When a complex of interstitial H and interstitial H (H_i–H_i) in rutile (TiO2) (charge 0, spin 1, about C1 symmetry, nucleus: Ti with 6 O at 1.99 to 2.04 Å, 7.49 Å from the atom with the most spin) is calculated with DD-PBE0 on HSE06 geometries (remark: hardly checked against measurements for such a metal; much of the isotropic part may be the PAW potential's error; the orbital term is left out, and may be large), the isotropic part of the ⁴⁷Ti hyperfine tensor is 10.8 MHz.
When an N atom (in C2H6N; bonded to 2 C, and to In of the surface) of the adsorbed product of the step Ti(NMe2)4 → Ti(NMe2)3* + NMe2* on clean InP(110) slab (coverage 0.68 per nm²) is calculated with r2SCAN on r2SCAN+rVV10 geometries (remark: the product may have lower forms), the ground-state Bader charge of N is -1.24 e, the QTAIM charge of N in the presence of the core hole, including the hole's charge is -1.19 e and the adsorbate Bader electron gain in the core-hole state (overstates charge transfer) is 0.32.
When polar Pca2₁ HfO2 containing Sc on 12.5% of cation sites together with compensating O-site vacancies on 3.12% of O sites ((111) film at -2% biaxial strain, one quasi-random Hf28Sc4O62 cell, uniform polarization reversal with oxygen crossing the cation planes, through Pbcm) is calculated with HSE06 on r2SCAN+rVV10 geometries (remark: includes an atom's hop to another site), the calculated band-gap energy (at the transition state) is 4.99 eV.
When the reaction 1/2 O2(g) → O(surface) on O/NiSi(010) (coverage 7.1 atoms nm⁻², clean starting surface, Pnma cell with b shortest) (1.13 nm² cell) is calculated with rev-vdW-DF2//r2SCAN+rVV10 (remark: not checked against measurements; a rebuilt layer, which a real surface needn't reach; the starting surface has a lower form), the mean energy change of the reaction on going from zero to this coverage is -3.76 eV and the mean differential reaction energy over the coverage step from 3.5 per nm² to this coverage is -3.79 eV.
We ran r2SCAN meta-GGA on a bismuth-on-aluminum substitution in InAlP2 (P-4m2) and found that its Bader charge of the Bi atom in charge state +2 is 0.83 e, its Bader charge of the Bi atom in charge state +1 is 0.85 e and its Bader charge of the Bi atom in charge state 0 is 0.87 e.
We ran HSE06 on r2SCAN+rVV10 geometries on rock-salt AlN co-doped with 12.5 at.% Zn and 12.5 at.% Ge (cation basis) (stress-free, one quasi-random Al36Zn6Ge6N48 cell) (remark: this method missed its lab check) and found that its calculated band-gap energy (counting any defect levels) is 3.25 eV.
We ran HSE06 hybrid DFT on Hf on Al's site in GaAlSb2 (P-4m2) (an ordered alloy) (remark: spin-orbit coupling matters here, and is left out; less sure for a partly filled d or f shell; this method missed its lab check) and found that its (+/0) level relative to the valence band maximum is 0.79 eV and its (+/0) level's depth below the conduction band minimum is 0.30 eV.
We ran G0W0@ωB97X-D3(BJ)//ωB97X-D3(BJ) on gaseous BOCl (name: chlorooxoboron) and found that its BE of occupied level 1 (levels counted from the highest, degeneracies grouped) is 12.9 eV, its BE of occupied level 2 (levels counted from the highest, degeneracies grouped) is 14.8 eV, its BE of occupied level 3 (levels counted from the highest, degeneracies grouped) is 15.2 eV and its BE of occupied level 4 (levels counted from the highest, degeneracies grouped) is 17.6 eV.
When the reaction Y* + F* + SiH4(g) → YH* + SiH3F(g) at a top Y atom (originally bonded to 3 O and 3 F) on bixbyite-structure Y2O3(111) fluorinated to 3.1 F per nm² (1.94 nm² cell) is calculated with ωB97M-V//r2SCAN+rVV10 (remark: not checked against measurements), the reaction energy ΔE for taking up the ligand is 1.28 eV.
When the reaction CH2CH(CH3)2* → H* + CH2C(CH3)2(g) (β-hydride elimination; the group's β H atom goes to a surface Ge atom that is two bonds from its site) at the two atoms of one dimer (Ge-CH2CH(CH3)2 and Ge-H) on otherwise clean Si(001)-2×1 with a top layer of Ge (2.36 nm² cell) is calculated with r2SCAN+rVV10 (remark: not checked against measurements; a state with two lone dangling bonds may have a lower, spin-polarized form), the ΔE_rxn (to separated products) is 1.78 eV, the reaction energy to the bound products, pre-desorption is 0.79 eV and the gaseous product desorption energy is 0.99 eV.
When an O vacancy holding one H in amorphous Sn-Zn oxide (Sn:Zn = 2:1) (charge +1, with H bonded to Zn at 1.60 Å, Zn at 1.74 Å, and 2.71 Å from the nearest O) is calculated with r2SCAN meta-GGA (remark: a learned potential made the glass; this method's wavenumbers just missed their lab check), the frequency of the highest harmonic H mode is 1684 1/cm and the Bader charge on H is -0.42 e.
We ran HSE06 hybrid DFT on a complex of As at a substitutional site and interstitial N (As_Si–N_i) in diamond cubic Si (net spin 1 μB at charge +1 and 0 μB at charge 0) (remark: one charge is never the lowest (negative U)) and found that its (+/0) level relative to the valence band maximum is 0.09 eV and its (+/0) level's depth below the conduction band minimum is 1.05 eV.
When gaseous YCl3(thf) (name: trichloro(tetrahydrofuran)yttrium) is calculated with ωB97M-V without VV10//ωB97X-D3(BJ) (remark: not checked against measurements), the electronic contribution to the mean static polarizability is 19.2 Å^3.
We ran harmonic transition-state theory on optB88-vdW//rev-vdW-DF2 on the dissociation of adsorbed CH3OH into adsorbed CH3O and H on CO-precovered Ir(111) (3.9 CO per nm²) (1.03 nm² cell) (remark: the same calculation in rev-vdW-DF2 missed its lab check on clean surfaces' barriers) and found that its log₁₀ of the forward rate constant kf (s⁻¹) at 200 °C is 6.2, its log₁₀ of the forward rate constant kf (s⁻¹) at 300 °C is 7.3, its log₁₀ of the forward rate constant kf (s⁻¹) at 400 °C is 8.1 and its log10 of the reverse rate constant in s⁻¹ at 300 °C, per site at unit coverages is 9.3.
When H2 adsorbed on Mo(110) precovered with 1.7 PhMe per nm² (1.75 nm² cell) is calculated with r2SCAN+rVV10//rev-vdW-DF2 (remark: the same calculation in rev-vdW-DF2 missed its lab check on clean surfaces; the search may have missed a lower arrangement of the layer), the adsorption energy E_ads (negative = bound) is -0.43 eV.
We ran r2SCAN ΔSCF on HSE06 geometries on an Al atom (bonded to 5 O at 1.77 to 2.09 Å; 4.6 Å from the defect's centre; 1.8 Å into the amorphous Al2O3 from the interface) at interstitial H (charge +1; 0.1 Å into the amorphous Al2O3 from the interface) in a stack of amorphous Al2O3/amorphous SiO2 heterostructure (remark: atoms' shifts narrowly missed their lab check; one small model of the interface; includes a wider rearrangement of the stack; the frozen core made Al's shifts 12% off in test molecules) and found that its ΔEB(Al 2p) referenced to the average line position inside the a-Al2O3 layer without the defect is 1.20 eV.